Calculated properties

ATS-structured SiO2 at a temperature of 355 K and a pressure of 1 bar
functional: PBE-D3(BJ)
energy ΔE above the quartz-type phase: 10.2 kJ/mol per T